diamond-cubic Ge (space group Fd-3m), N on Ge's site next to interstitial F, at the measured lattice, charge 0 / DFT-r2SCAN / Bader charge of Ge (one atom 2.0 Å from the defect's centre): 0.57 e / Bader charge of Ge (one atom 2.2 Å from the defect's centre): 0.52 e / Bader charge of Ge (one atom 2.3 Å from the defect's centre): 0.51 e / Bader charge of Ge (one atom 3.0 Å from the defect's centre): 0.52 e / Bader charge of Ge (one atom 3.6 Å from the defect's centre): 0.01 e / Bader charge of Ge (one atom 3.7 Å from the defect's centre): 0.01 e